First-principles data

tetragonal Cd2SO (space group P4/mmm) by DFT (PBEsol) => compression modulus 103 GPa
tetragonal FeZrRbAs2 (space group I-4m2) by DFT (PBEsol) => compression modulus 33 GPa
rhombohedral Bi4Te3Se3 (space group R-3m) by DFT-LDA => compression modulus 48 GPa
monoclinic Pt4Na2Se3S3 (space group Cm) by MACE-MPA-0 (machine-learned potential) => compression modulus 33 GPa